Calculated properties

We ran r2SCAN on TaMo3Ru4Au4 [Imm2, no. 44] and found that its mean Mo–neighbor distance (14 nearest neighbors) is 2.920 Å.